First-principles data

Within r2SCAN, monoclinic K3Fe(CN)6 is found to have a calculated E_gap of 0.92 eV.

triclinic Sr2B5O9(OH)·H2O (P1) was studied in HSE06, where its calculated E_gap equals 6.95 eV.

Within HSE06, tetragonal Li2MnPaSe4 (I-4m2) is found to have a calculated E_gap of 1.84 eV.

monoclinic C2H5O3Re (P21/c) was studied in HSE06, where its calculated E_gap equals 5.05 eV.

Within HSE06, orthorhombic KAuSe (Cmcm) is found to have a calculated E_gap of 2.74 eV.

orthorhombic SrTeS3 (Pnma) was studied in r2SCAN+rVV10, where its calculated E_gap equals 1.91 eV.

tetragonal Pd8In2Bi (P4/mmm) was studied in r2SCAN, where its calculated E_gap equals 0.00 eV.

Within r2SCAN, tetragonal Hf2PdAl8 (P4/mmm) is found to have a calculated E_gap of 0.00 eV.

tetragonal Ni9Sn2S2 (I-4m2) was studied in HSE06, where its calculated E_gap equals 0.00 eV.

monoclinic CsW(PO4)2 (C2/m) was studied in HSE06, where its calculated E_gap equals 1.75 eV.

Within r2SCAN+rVV10, RbPbGaSe3 (Cmcm) is found to have a calculated E_gap of 0.93 eV.

Within HSE06, tetragonal K2CaEuSb2 (P-4m2) is found to have a calculated E_gap of 1.85 eV.

CoSn2V3(PO4)6 (P1) was studied in HSE06, where its calculated E_gap equals 2.03 eV.

Within HSE06, rhombohedral PbSn3Br8 (R-3m) is found to have a calculated E_gap of 2.72 eV.

Within HSE06, monoclinic Na2UPuBr8 (P2/m) is found to have a calculated E_gap of 1.70 eV.

Within HSE06, tetragonal Ti2InSb3 (P-4m2) is found to have a calculated E_gap of 0.00 eV.

BaAg2MgV2O8 (P-3) was studied in GW (G0W0@r2SCAN), where its calculated E_gap equals 4.56 eV.

Within r2SCAN+rVV10, orthorhombic AlCl2F (Immm) is found to have a calculated E_gap of 6.09 eV.

ScAgGa2 (Cmcm) was studied in r2SCAN, where its calculated E_gap equals 0.00 eV.

monoclinic CaNb2O(P4O13)(P2O7) (C2/m) was studied in HSE06, where its calculated E_gap equals 4.05 eV.

Within HSE06, monoclinic V3CSe3 (P21/m) is found to have a calculated E_gap of 0.10 eV.

trigonal CaYIrO6 (P-31c) was studied in r2SCAN, where its calculated E_gap equals 0.00 eV.

monoclinic Sr2PdZrO6 (P21/c) was studied in HSE06, where its calculated E_gap equals 2.96 eV.

Within r2SCAN+rVV10, triclinic C18H20Cd2N10O12 (P-1) is found to have a calculated E_gap of 2.91 eV.